Calculated properties

amorphous mixed oxide of indium, gallium and zinc in the atomic proportions 1:3:6, O atom (bonded to 2 Ga and 1 Zn; 2.77 Å from the defect) at an O vacancy (charge +2; the missing O was bonded to 2 Ga and 1 Zn; nearest metals Ga at 1.8 Å, Zn at 2.0 Å, Ga at 2.7 Å, Zn at 3.0 Å and Zn at 3.5 Å) by HSE06 on r2SCAN geometries (remark: such values missed their lab check; a learned potential made the glass; includes a lasting rearrangement of the glass) => ¹⁷O quadrupolar coupling constant C_Q 6.14 MHz